PBEsol predicts that tetragonal V3Cr2Ru [P4/mmm] has a volume per atom of 12.3 Å3/atom.
r2SCAN predicts that orthorhombic Hf3NiGe2 [Pnma] has a volume per atom of 17.6 Å3/atom.
r2SCAN gives orthorhombic KCuS [Pnma] a volume per atom of 29.4 Å3/atom.
r2SCAN predicts that cubic Ti3Mo [Fm-3m] (remark: doubtful) has a volume per atom of 16.6 Å3/atom.
r2SCAN predicts that monoclinic Y6BS5 [C2/m] has a volume per atom of 21.1 Å3/atom.
r2SCAN predicts that BaLiBiTe3 [P21/m] has a volume per atom of 35.1 Å3/atom.
HSE06 gives MgLa2O4 [Cmce] a volume per atom of 13.7 Å3/atom.
r2SCAN predicts that Co2Cu2Al [I4/mmm] (remark: doubtful: it relaxed to a cell whose proportions differ from the given one's by over 8%) has a volume per atom of 11.7 Å3/atom.
r2SCAN predicts that BaAsF [Cmcm] has a volume per atom of 24.0 Å3/atom.
r2SCAN+D3(BJ) predicts that monoclinic ZrNbSn2Te2Se6 [Pm] has a volume per atom of 27.8 Å3/atom.
PBEsol predicts that tetragonal SrLa2Sn2 [P4/mbm] has a volume per atom of 32.9 Å3/atom.
LDA predicts that Cs2K2ZnBiSb [R3m] has a volume per atom of 43.3 Å3/atom.